Simulation summary

According to HISS, interstitial O in amorphous Ga-Zn oxide (Ga:Zn = 1:5) (at a site where it rests at charge 0 as a peroxide ion, with O bonded to Zn at 1.97 Å, Zn at 2.26 Å, Zn at 2.31 Å, Zn at 2.35 Å, and O bonded to Zn at 2.01 Å, Zn at 2.16 Å, Fermi level at the conduction band minimum, against ½O2) (remark: a learned potential made the glass; not checked against measurements, and a related check on crystals missed; one site in one model) has a formation energy of the defect in the 0 charge state of 0.59 eV and a formation energy of the defect in the -2 charge state of -2.17 eV.
At the ωB97M-V//ωB97X-D3(BJ) level, the homogeneous gas-phase protolytic reaction between TiBr4 and HI producing TiBr3I and HBr shows an Eckart κ(T) for the highest transition state at T = 100 °C of 1.2, an Eckart κ(T) for the highest transition state at T = 200 °C of 1.1, an Eckart κ(T) for the highest transition state at T = 300 °C of 1.1 and an Eckart κ(T) for the highest transition state at T = 400 °C of 1.1.
According to r2SCAN+rVV10 with PBEsol's Born charges and ε∞, SrSnO3 crystallized in a perovskite lattice ((001) film at -1% biaxial strain, space group P21/m, pseudocubic axes a ≤ b, single domain at 0 K and fixed strain) (remark: not checked against measurements) has a mean zero-frequency dielectric permittivity ε(0) of 15.5, a static dielectric constant εs normal to the film plane of 16.4, a static εr (E ∥ a) of 14.9, a zero-frequency dielectric constant for E ∥ b of 15.3 and a c-axis static dielectric constant of 16.4.
According to RPBE//r2SCAN+rVV10, the reaction 1/2 Cl2(g) → Cl(surface) on Al(110) slab, initially bare, with Cl surface coverage of 17.8 atoms per square nanometre (0.90 nm² cell) (remark: r2SCAN+rVV10 missed its lab check; a rebuilt layer, which a real surface needn't reach) has a cumulative average reaction energy up to this coverage, starting from zero of -1.86 eV and an average reaction energy from 13.3 per nm² to this coverage of -1.49 eV.
According to transition-state theory on r2SCAN+rVV10, MoCl5 adsorbed on Cu (111), bare (0.88 nm² cell) has an Arrhenius Ea for molecular desorption at 250 °C of 3.73 eV, a log10 of the desorption prefactor of the molecularly adsorbed species in s⁻¹ at 250 °C of 17.5, a log10 k_des (k_des in s⁻¹) for desorption of the intact molecule at 150 °C of -27.0, a log10 k_des (k_des in s⁻¹) for desorption of the intact molecule at 250 °C of -18.5, a log10 k_des (k_des in s⁻¹) for desorption of the intact molecule at 350 °C of -12.7 and a log10 k_des (k_des in s⁻¹) for desorption of the intact molecule at 450 °C of -8.6.
According to PBEsol + a Boltzmann size-effect model, A15 Mo3Sn in Pm-3n (averaged over orientations, single crystal with fully diffuse surfaces) (remark: not checked against measurements; its bulk resistivity comes from a calculation that missed its lab check) has a 295 K resistivity of a square nanowire, 5 nm × 5 nm cross-section of 35.7 μΩ·cm, a 295 K resistivity of a square nanowire, 10 nm × 10 nm cross-section of 26.0 μΩ·cm, a 295 K resistivity of a square nanowire, 20 nm × 20 nm cross-section of 21.3 μΩ·cm and a 295 K resistivity of a square nanowire, 50 nm × 50 nm cross-section of 18.7 μΩ·cm.
At the BEEF-vdW on rescaled rev-vdW-DF2 geometries level, Al in place of one Ni atom in the top plane of the ferromagnetic Ni(111) surface (remark: the same calculation in rev-vdW-DF2 missed its lab check on pure metals) shows a substitution energy of Al for Ni relative to solid Al and ferromagnetic bulk Ni of -1.60 eV and an energy of the impurity at this site relative to the same kind of site 4.0 Å deep (negative means more stable here) of -0.09 eV.
According to r2SCAN, Co_i in amorphous HfSiO4 (Fermi level at mid-gap) (remark: not checked against measurements; a learned potential made the glass) has a ground-state charge state of 2 e.
At the scalar-relativistic Hartree-Fock level, the Tc + Rh system (two neutral atoms in free space) (lowest electronic state found, spin-unrestricted) (remark: unlike r2SCAN's) shows a net number of unpaired spins at a separation of 0.4 Å of 4, a net number of unpaired spins at a separation of 0.45 Å of 4, a net number of unpaired spins at a separation of 0.7 Å of 6, a net number of unpaired spins at a separation of 1 Å of 6 and a net number of unpaired spins at a separation of 1.1 Å of 6.
At the HSE06 on r2SCAN geometries level, an In atom (bonded to 6 O; 3.54 Å from the defect) at interstitial H (charge +1; as a hydroxyl; nearest metals Ga at 2.5 Å, Ga at 2.5 Å, In at 2.6 Å, Ga at 2.9 Å and Ga at 3.3 Å) in a-InGaZnO (In:Ga:Zn = 1:2:1) (remark: such values missed their lab check, which had only other elements; a learned potential made the glass) shows a C_Q (e²qQ/h) of ¹¹⁵In of 197 MHz.
At the PBEsol on rescaled r2SCAN geometries level, an isolated [110] nanowire with a diameter of 0.97 nm, made of iridium in Fm-3m (14 atoms per repeat) (remark: functionals differ widely on its moments) shows a Fermi-level DOS per atom of 1.73 states/(eV atom).
According to r2SCAN with a full core hole, an O atom (neighbours Zn at 1.90 Å (which has 4 O), In at 2.04 Å (6 O), Zn at 2.12 Å (4 O), In at 2.24 Å (6 O)) in a-InGaZnO (In:Ga:Zn = 5:1:6) (defect-free, quenched sample 4, 1 eV broadening, energy scale calibrated to ZnO's measured peak) (remark: not checked against measurements; a learned potential made the glass) has an O K-edge absorption intensity at the top of peak 1 of 2 (as a cross section) of 0.97 Mb and an O K-edge XANES peak height (absolute cross section, 2nd of 2 peaks) of 0.80 Mb.